Computed values

formula & space group & case & functional & result \\
\hline
lutetium carbodiimide (Lu$_2$(CN$_2$)$_3$) & R32 & - & r2SCAN+rVV10 & formation energy from the elements -0.89 eV atom⁻¹ \\
CsHSeO4 & P21/c & - & r2SCAN+rVV10 & formation energy from the elements -1.24 eV atom⁻¹ \\
H$_7$IrKTl & Cm & start: HSE06 & derived from G0W0 from HSE06 & one-shot GW bandgap correction ΔE$_g$ on top of HSE06 1.23 eV \\
In$_2$O$_{12}$Sc$_4$Te & P1 & - & DFT (r2SCAN) & mean atomic volume 11.7 Å3/atom \\